Computed values

When the (111) L12 In₃Sc surface (10.3 Å thick) is calculated with GGA-PBEsol (remark: doubtful), the density of states within about 0.2 eV of the Fermi level is 0.547 states/eV per atom.